Simulation summary

MgPd₉Cu₂ intermetallic in No. 123 was studied in DFT (r2SCAN), where its lattice constant a equals 3.868 Å and its c-axis lattice parameter equals 11.60 Å. Within r2SCAN+D3(BJ)-ATM, a (0 1 0) slab of silver sulfide Ag₂S₃ in No. 43 (film thickness 12.3 Å) is found to have a surface energy of 0.3 J/m². Within DFT (r2SCAN), Pb_Fe (6-fold site) in triiron tetraoxide in No. 141 (1-in-12 replacement) is found to have a lattice constant a of 6.060 Å, a c-axis lattice parameter of 8.548 Å, a doped-site bond distance d_avg, averaged over the 6 nearest neighbours of 2.243 Å and a ΔV/V (per-atom volumes) of 4.027 %. Within DFT (PBEsol), Pb substituting for Ga in Sc4Co3Ga in P4/mmm (1 in 4) is found to have an energy of substitution of 1.0 eV. Ca₂Au₃InAl₄ intermetallic in No. 115 was studied in PET-OMat-S (machine-learned potential), where its volume equals 21 Å³ per atom. Within DFT (PBEsol), a (1 1 0) slab of FeCo₄Pt₅ intermetallic in No. 47 (film thickness 6.5 Å) is found to have a surface energy of 2.1 J/m². Within hybrid DFT (HSE06), La_Ba in barium tungsten indium oxide Ba₂WInO₆ in No. 225 (1-in-8 replacement) (remark: doubtful: the cells may be in different spin or electronic states, so their differences needn't come from the stated change) is found to have an average DOS within approximately ±0.4 eV of the Fermi level of 0.484 states/eV per atom. Within DFT (LDA), Cd_Zn in Y₅AgZn₂ intermetallic in No. 69 (1-in-8 replacement) (remark: doubtful: it includes the strain energy of another functional's geometry) is found to have an energy of substitution of 0.2 eV.